Calculated properties

[r2SCAN on HSE06 geometries] 2H-AlN, zinc-magnesium pair (Zn(Al)–Mg(Al)), charge 0, spin 1, about Cs symmetry, nucleus: N with 3 Al at 1.92 to 1.93 Å and 1 Zn at 2.13 Å, 3.36 Å from the atom with the most spin (remark: in a test radical the isotropic part was over 25% off the all-electron value): a_iso(¹⁴N) = 14.0 MHz, ¹⁴N anisotropic hyperfine constant b (A∥ = a + 2b) = 11.6 MHz